compound  symmetry  case  theory  remark  result
Li₂Ta₂Se₃S  P3m1  -  MS-B86bl  -  energy of formation -1.02 eV/atom
MgCdZn4Se6  P3m1  -2.25% uniaxial strain along [1-100], other dimensions held  HSE06  -  calculated smallest direct gap 1.972 eV; hole mass (harmonic mean over directions) 0.466 m_e; energy relative to the unstrained cell 4.097 meV/atom; uniaxial stress, positive in tension -2.098 GPa
C12H12CrO6  R3  at 1 GPa  RS-DDH  -  calculated smallest direct gap 5.804 eV
AlIn₂Sb₃  Imm2  +2% uniaxial deformation along [100], cell otherwise fixed  HSE06  -  calculated band gap 0.00 eV
Sn₃As₂Se₆  P3̄  -  PET-MAD-S 1.6 (machine-learned potential)  -  shear modulus (Hill average) 13.12 GPa; Young's modulus (Hill average) 34.79 GPa; elastic constant C11 49.62 GPa; elastic constant C12 28.86 GPa; elastic constant C13 25.08 GPa; elastic constant C33 44.05 GPa
Au₂ClF₃  C2  -  rVV10  -  density of states within about 0.2 eV of the Fermi level 0.408 states/eV per atom; shear modulus (Hill average) 6.65 GPa; Young's modulus (Hill average) 18.81 GPa; Poisson's ratio (Hill average) 0.415
C14H10Br4FeS9  P-1  at 4 GPa  PET-OMat-S+D3(BJ) (machine-learned potential)  -  lowest optical phonon at the zone centre (negative if imaginary) 22.68 cm⁻¹
SnIn₂GeP₄  Fmm2  +1.5% (001) biaxial strain  r2SCAN  -  density of states within about 0.2 eV of the Fermi level 0.089 states/eV per atom; energy relative to the unstrained cell 3.269 meV/atom; mean in-plane stress, positive in tension 1.483 GPa
Mg₆TiO₈  Fm3̄m  +1% [001] uniaxial strain  HSE06  without LO-TO splitting  top optical phonon 684 cm-1
Zr6FeMg5  Immm  -  PBEsol  -  density of states within about 0.4 eV of the Fermi level 0.885 states/eV per atom; shear modulus (Hill average) 26.60 GPa; Young's modulus (Hill average) 70.38 GPa; Poisson's ratio (Hill average) 0.323; longitudinal speed of sound in a polycrystal 4.560 km/s; transverse speed of sound in a polycrystal 2.333 km/s
Ba₄SnGe₃O₁₂  P1  +1% (001) biaxial strain  r2SCAN  -  volume 17.6 Å³/atom
Pd₅RhCo₁₀  C222  -  r2SCAN  doubtful  net moment 1.37 μB/atom
AuH₄WNTe₄  I4̄  -  LDA  -  calculated smallest direct gap 0.806 eV
KNa₂P  Pmmn  -  HSE06  -  energy of formation -0.32 eV/atom
Ta2Ru5Co  P4/mmm  -3% biaxial strain in the (100) plane  r2SCAN  -  lattice constant c 7.411 Å; density 13.91 g/cm³; mean distance to the nearest neighbour 2.611 Å; shortest distance from Ru to its first shell of neighbours 2.589 Å; longest distance from Ru to its first shell of neighbours 2.765 Å; strain normal to the (100) plane 3.891 %
Al7P2As3Bi2  R3m  -0.8% biaxial strain in the (0001) plane  PBEsol  -  volume 24.1 Å³/atom
Cs₃NbO₄  Imm2  +0.75% (001) biaxial strain  HSE06  -  lattice constant a 6.706 Å; lattice constant b 9.230 Å; lattice constant c 7.034 Å; density 4.238 g/cm³; mean distance to the nearest neighbour 2.211 Å; shortest distance from Cs to its first shell of neighbours 2.789 Å
C14H16Cl2N2O6  P-1  -1.2% biaxial strain in the (100) plane  r2SCAN+D3(BJ)  -  longest distance from C to its first shell of neighbours 1.516 Å
Ti3Ni4Ge2Si2  Immm  -2% biaxial strain in the (001) plane  SevenNet-0 (machine-learned potential)  -  volume 13.0 Å³/atom
YCuO₃  R3̄c  +1.6% equibiaxial strain in (0001), other strain components zero  HSE06  -  calculated band gap 0.00 eV
Ca₄PdS₆  R3̄c  -  PBEsol  -  elastic constant C33 90.73 GPa; elastic constant C44 18.76 GPa; Poisson's ratio (Hill average) 0.303; longitudinal speed of sound in a polycrystal 4.896 km/s; transverse speed of sound in a polycrystal 2.605 km/s; elastic Debye temperature 315.2 K
Ti₆CrWFe₄  I4/mmm  -  mBEEF  -  calculated band gap 0.00 eV
Li₅MnPt₆  Immm  at the lattice parameters of Mg₅MnPt₆  r2SCAN  -  density of states within about 0.4 eV of the Fermi level 0.457 states/eV per atom; spin polarisation near the Fermi level 13.79 %; largest spin moment on one atom 4.104 μB
TiRu2Ni  P4/mmm  on the lattice of WRu2Ni  r2SCAN  -  bulk modulus 234 GPa